Simulation summary

[PBEsol] GeC3 in Imm2: electronic density of states near the Fermi level (within about 0.2 eV) = 0.014 states/eV per atom